{"compound": "K2ZrTaC6", "space_group": "Fm-3m, no. 225", "method": "HSE", "cell volume per atom [Å³ per atom]": 16.8}
{"compound": "Ta5Ni", "space_group": "P63/mmc", "method": "MACE-MPA-0 (machine-learned potential)", "cell volume per atom [Å³ per atom]": 17.2}
{"compound": "Rb2NbBr2I4", "space_group": "I4/mmm", "method": "WC", "remark": "doubtful: it includes the strain energy of another functional's geometry", "formation energy from the elements [eV per atom]": -1.22}
{"compound": "Pd4Au5", "space_group": "C2/m", "method": "r²SCAN", "remark": "doubtful: two programs disagree under PBEsol", "unit-cell parameter a [angstrom]": 8.989, "c-axis lattice parameter [angstrom]": 8.556}
{"compound": "Sn3SeTe2", "space_group": "I4/mmm", "system": "on the lattice of Ge3SeTe2", "method": "r²SCAN", "electronic density of states near the Fermi level (within about 0.2 eV) [states/eV per atom]": 0.096}
{"compound": "Co3Pd5", "space_group": "P4/mmm, no. 123", "method": "GGA-PBEsol", "electronic density of states near the Fermi level (within about 0.2 eV) [states/eV per atom]": 1.050, "degree of spin polarisation around E_F [%]": -69.32, "largest single-site spin moment (m_max) [μ_B]": 1.988, "μ_orb of the most magnetic element [μ_B]": 0.100}
{"compound": "Zn2Ni12CuAg", "space_group": "Cmmm, no. 65", "method": "GGA-PBEsol", "maximum first-shell Ni–neighbour separation r_max [angstrom]": 2.648}
{"compound": "Ca2LaInS4", "space_group": "Imma", "system": "Imma order with 62% unlike pairs", "method": "r2SCAN+rVV10", "remark": "doubtful: it includes the strain energy of another functional's geometry", "energy difference ΔE with respect to the P2/m ordered configuration [meV/atom]": 7.825}
{"compound": "C2H6I5SeTa", "space_group": "Cmc2_1, no. 36", "method": "r2SCAN+D3(BJ)", "remark": "doubtful", "hole effective mass (harmonic mean over directions) [m0]": 1.629}
{"compound": "MnFe3Al2", "space_group": "P-3m1", "method": "SevenNet-l3i5 (machine-learned potential)", "formation energy from the elements [eV per atom]": -0.28}
{"compound": "CoC4N2H4Br2", "space_group": "Cmmm, no. 65", "system": "fixed CoC4N2H4Cl2 cell", "method": "rVV10", "electronic density of states near the Fermi level (within about 0.4 eV) [states/eV per atom]": 0.115, "degree of spin polarisation around E_F [%]": 62.89, "largest single-site spin moment (m_max) [μ_B]": 0.836}
{"compound": "C7H3IN4", "space_group": "P2_1, no. 4", "system": "under 1.5 GPa", "method": "BEEF-vdW", "hole effective mass (harmonic mean over directions) [m0]": 1.790}